wurtzite CoO(0001) with 5.7 bridging OH per nm² (a model of native cobalt oxide), reaction O-H* + Si(nPr)(OMe)3 → O-Si(nPr)(OMe)2* + MeOH (Si(nPr)(OMe)3 = trimethoxy(propyl)silane), supercell area of 1.40 nm²; HSE06-D3(BJ)//r²SCAN+rVV10 (remark: not checked against measurements); E(adsorbed products) − E(separated reactants): -1.58 eV; overall reaction energy, separated reactants to separated products: -0.93 eV; energy required to desorb the gaseous product: 0.65 eV
a-WO3 with 4.1 OH/nm² (W native oxide model), reaction MoCl5 → MoCl4* + Cl* at a full inhibitor layer of ethanol (bound by EtOH + OH* → C2H5O* + H2O; 3.4 per nm²), less one molecule per cell,, supercell area of 1.46 nm²; optB88-vdW//r²SCAN+rVV10 (remark: not checked against measurements; one patch of a glass that a learned potential made); E(adsorbed products) − E(separated reactants): -1.11 eV